Task: estimate the DFT (PBEsol) result for the band of the rock of CH3 bonded to N (mixed with the antisymmetric N-C stretch of CH3 bonded to N; the 2nd highest in wavenumber of 4 such; 13 modes per cell) at the reacting site after the step Hf(NMe2)4 → Hf(NMe2)3* + NMe2* on bare Ru(0001) surface (1.0 nm² per periodic cell) (remark: such values missed their lab check in r2SCAN+rVV10; the product may have lower forms).
Answer: harmonic wavenumber (intensity-weighted mean) 1049 cm-1

Q: What does PBEsol at r2SCAN's lattice give for Te on Si's site next to interstitial O in diamond cubic Si [Fd-3m] (charge 0, Cs symmetry, local vibrational mode: the highest of 2, an asymmetric Si-O-Si stretch)?
A: The harmonic wavenumber (64-site cell, one k-point) is 1053 cm-1.